Simulation summary

Crystal	Space group	System	Theory	Formation energy [eV]
V2Mo3	R-3m	neutral vacancy on the Mo sublattice (next to 2 Mo and 6 V), 35-atom supercell, Mo-rich conditions	DFT (PBEsol)	4.0